DFT results

Sc4RhIn intermetallic [F-43m] was studied in r2SCAN (remark: the magnetic order is undecided), where its net magnetic moment μ equals 0.07 μB/atom.
nickel oxide (Ni6O7) [P-1] was studied in r2SCAN (remark: the magnetic order is undecided), where its net magnetic moment μ equals 0.00 μB/atom.